Computed values

Q: What does HSE06 give for MnGaSn in I4/mmm, #139 (remark: doubtful: it includes the strain energy of another functional's geometry)?
A: The formation energy is 0.07 eV per atom.

Q: What does HSE06+D3(BJ) give for Hf₃TaS₂Te₅Se in Pm, #6?
A: The formation energy is -1.08 eV per atom.

Task: estimate the LDA result for Ga4PBi2Sb in P-42m.
Answer: formation energy -0.04 eV per atom

Q: What does r²SCAN+D3(BJ) give for Hg4TeSO8 in P2?
A: The formation energy is -0.88 eV per atom.

Task: estimate the RPA@PBEsol result for TiV3N4 in Pm-3m (remark: doubtful: it includes the strain energy of another functional's geometry).
Answer: formation energy -1.19 eV per atom

Task: estimate the OFR2 result for Zn₂CdHgTe₂Se₂ in C2, #5 (remark: doubtful: it includes the strain energy of another functional's geometry).
Answer: formation energy -0.48 eV per atom

Task: estimate the SevenNet-l3i5 (machine-learned potential) result for Ti3GaC in Cmcm.
Answer: formation energy -0.69 eV per atom

Q: What does PET-OMAD-S+D3(BJ) (machine-learned potential) give for Ta₂Te₈ICl in P1, #1?
A: The formation energy is -0.35 eV per atom.